Computed values

Q: What does GGA-PBEsol give for the band of the bend of CH bonded to two C and Ru (mixed with the skeletal bend at CH bonded to two C and Ru; the 4th highest in wavenumber of 4 such; 6 modes per cell) at the reacting site after the step N-H* + Ru(EtCp)(dmpd) → N-Ru(EtCp)* + Hdmpd (dmpd = 2,4-dimethylpentadienyl) on (0001)-oriented β-Si3N4 with 6.0 NH2 and 6.0 NH surface species per nm² (computational cell 1.5 nm² in area) (remark: such values missed their lab check in r2SCAN+rVV10; the product may have lower forms)?
A: The harmonic band position averaged over modes with intensities as weights is 838 cm^-1.

Q: What does r²SCAN give for Ca on Al's site in RhAl [Pm-3m] (rich limits set by the pure elements or spontaneous vacancies, ignoring other compounds) (remark: not checked against measurements)?
A: The heat of solution of bulk calcium at the Rh-rich limit is 0.03 eV and the heat of solution of bulk calcium at the Al-rich limit is 1.81 eV.

Q: What does GGA-PBEsol give for the band of the Si-Cl stretch of Cl bonded to Si (mixed with the Ru-Si stretch of Si bonded to three Cl and Ru; one mode per cell) at the reacting site after the step SiCl4 → SiCl3* + Cl* on clean Ru(0001) (computational cell 1.0 nm² in area) (remark: not checked against measurements; the product may have lower forms)?
A: The IR intensity per cell with the field normal to the surface is 68 km/mol.

Q: What does PBEsol on r²SCAN geometries give for the recoil ejection of C from the surface of graphite(0001) (kick along the outward normal to the C atom, which has 3 C-C bonds to the surface and is outermost, 1.30 nm² cell at 0 K) (remark: the same calculation in r2SCAN missed its lab check on differences between elements' cohesive energies)?
A: The unrelaxed removal energy of neutral C (all atoms fixed) is 16.58 eV.

Task: estimate the binary-encounter-Bethe (BEB) theory on G0W0 levels//ωB97X-D3(BJ) result for gaseous SiMeEt (name: ethyl(methyl)silicon) (remark: not checked against measurements).
Answer: ⟨σ_ion v⟩ for Maxwellian electrons at kT_e = 2 eV 6.6e-16 m³/s, ⟨σ_ion v⟩ for Maxwellian electrons at kT_e = 3 eV 4.2e-15 m³/s, ⟨σ_ion v⟩ for Maxwellian electrons at kT_e = 5 eV 2.3e-14 m³/s and ⟨σ_ion v⟩ for Maxwellian electrons at kT_e = 10 eV 1.1e-13 m³/s

Task: estimate the PBEsol ΔSCF on r²SCAN+rVV10 geometries result for a surface O atom (bonded to 3 Zr, and to Si of the adsorbate; 0.8 Å below the adsorbate-free surface's top heavy atom) beside intact adsorbed SiH3(NiPr2) on hydroxylated monoclinic ZrO2(-111), with 4.5 bridging OH per nm² (coverage 0.75 per nm²) (remark: its lab check passed, but had no case like this; a bond of the surface opens).
Answer: O 1s core ionization energy (relative to the vacuum level of the surface with no adsorbate, calibrated using one experimental peak) 535.11 eV and O 1s core-level shift with respect to the substrate line 0.28 eV

Q: What does r²SCAN give for In diffusion in bulk Rh (remark: this method missed its lab check)?
A: The total activation energy for diffusion is 3.43 eV.

Q: What does r²SCAN give for O diffusion along the (10-12)[1-210] symmetric tilt grain boundary in hcp Ti (remark: this method missed its lab check; the host has moments that may be an artifact; not relaxed in its magnetic state)?
A: The segregation energy, E_seg, with respect to the most stable bulk site in Ti (negative for attraction) is -0.10 eV.

Task: estimate the PBEsol on HSE06 geometries result for Rh_Ti in tetragonal strontium titanate [I4/mcm, #140] (charge +1, spin 1, about C1 symmetry, nucleus: O with 1 Ti at 1.92 Å, 1 Rh at 1.99 Å and 2 Sr at 2.71 Å, 1.99 Å from the atom with the most spin) (remark: some of the distortion may be the host's own).
Answer: ¹⁷O Fermi contact term -0.05 MHz, anisotropic part b of the ¹⁷O hyperfine interaction (A∥ = a_iso + 2b) -2.31 MHz, C_Q(¹⁷O) -4.84 MHz and spin-up minus spin-down electron count in the atom's Voronoi cell 0.027 electrons

Task: estimate the ωB97M-V/SMD//B3LYP-D4 result for the aqueous reaction S(O)2(OH)(OOH) + GeH(SiH3)3 → H2SO4 + Ge(OH)(SiH3)3 (undissociated molecules at 1 mol/L in pure water, no explicit solvent) (remark: checked against only a few measurements).
Answer: change in Gibbs energy on reaction at 25 °C -362.5 kJ/mol and Δ_rE (electronic) -368.4 kJ/mol

Q: What does PBEsol on r²SCAN geometries give for interstitial Ir in MoC [P-6m2] (remark: not checked against measurements; it pushes an atom of C off its site)?
A: The heat of solution of Ir from bulk iridium is 9.57 eV.

Q: What does r²SCAN+rVV10 give for the etch step (*O)2(*S)SiF + HF(g) + NH3(g) → (*O)2SiF2 + *SH + NH3(g) (HF breaking the Si-S back bond, with NH3 as the proton's relay; S in place of one of the site's O neighbours) on (101) surface of α-cristobalite SiO2 with a single-silanol density of 4.9 nm⁻² (simulation box with 1.63 nm² in-plane area) (remark: a proton is already shared or passed in the adsorbed state)?
A: The ΔE_ZPE, adsorbed reactant to TS is -0.13 eV and the ZPE correction to the coadsorption energy of both molecules before reaction is 0.24 eV.

Q: What does r²SCAN give for rock salt AlN with Ga on 8.33% of the cation sites and Y on 8.33% of the cation sites (stress-free, one quasi-random Al40Ga4Y4N48 cell) (remark: the same calculation in HSE06 missed its lab check)?
A: The computed E_g (counting any defect levels) is 3.5 eV.

Q: What does transition-state theory with Eckart tunneling on ωB97M-V//ωB97X-D3(BJ) give for the protonolysis reaction HfF4 + CH3CH(CH3)OH → Hf(CH3CH(CH3)O)F3 + HF in the gas phase (remark: this method missed its lab check on rates; overstated, as the saddle lies below the reactants)?
A: The log10 rate constant (cm3 molecule-1 s-1, 100 °C, high-P limit) is -13.7, the log10 rate constant (cm3 molecule-1 s-1, 200 °C, high-P limit) is -13.7, the log10 rate constant (cm3 molecule-1 s-1, 300 °C, high-P limit) is -14.0 and the log10 rate constant (cm3 molecule-1 s-1, 400 °C, high-P limit) is -14.1.

Task: estimate the r²SCAN with semicore states result for an O atom (bonded to 1 Ga and 3 Zn at 1.86 to 2.11 Å) in a-GaZnO (Ga:Zn = 1:2) (pristine structure from quench run 5) (remark: such values missed their lab check; a learned potential made the glass; the sign means little, as η is near 1).
Answer: NQCC C_Q for ¹⁷O -2.19 MHz

Q: What does optB88-vdW//rev-vdW-DF2 give for the reaction SiCH3* → CH3* + Si* on Si-terminated NiSi2(111) precovered with 5.2 CH3 per nm² (slab area 1.15 × 10⁻¹⁴ cm² per cell) (remark: the same calculation in rev-vdW-DF2 missed its lab check on clean surfaces' barriers)?
A: The activation energy from the adsorbed reactant is 1.05 eV, the activation energy of the reverse reaction from the separately adsorbed products is 1.30 eV and the coverage-induced shift of the transition-state energy from its clean-surface value, both relative to the gas phase is 0.16 eV.